Simulation summary

At the PET-MAD-S 1.6 (machine-learned potential) level, a (11-20)-oriented surface of rhombohedral B4PAsSb2 (#160) (film thickness 5.2 Å) shows a surface energy of 1.28 J/m².

At the PET-OMAD-S (machine-learned potential) level, a (10-11)-oriented surface of hexagonal Mg3Ca (#194) (film thickness 3.9 Å) shows a surface energy of 0.68 J/m².

According to optPBE-vdW, a (11-20)-oriented surface of trigonal In5AgNi2Pd2 (#156) (film thickness 6.6 Å) (remark: doubtful: it includes the strain energy of another functional's geometry) has a surface energy of 0.89 J/m².

According to optB88-vdW, the (010) surface of ZrNb2C3 (Immm) (9.0 Å film) (remark: doubtful: it includes the strain energy of another functional's geometry) has a surface energy of 1.71 J/m².

At the DFT-LDA level, the (110) surface of Ba2CaFeO6 (Fm-3m) (5.8 Å film) (remark: doubtful: it includes the strain energy of another functional's geometry) shows a surface energy of 1.25 J/m².

At the PET-OMat-S (machine-learned potential) level, a (11-20)-oriented surface of rhombohedral NiCo2Ru (#160) (film thickness 6.3 Å) shows a surface energy of 2.40 J/m².

According to r2SCAN+SOC, a (110)-oriented surface of cubic LuPo (#225) (film thickness 10.9 Å) (remark: doubtful: it includes the strain energy of another functional's geometry) has a surface energy of 0.52 J/m².

At the PBEsol+U level, a (001)-oriented surface of monoclinic MnTiO4 (#13) (film thickness 4.9 Å) (remark: not the ground state; doubtful: it includes the strain energy of another functional's geometry) shows a surface energy of 1.43 J/m².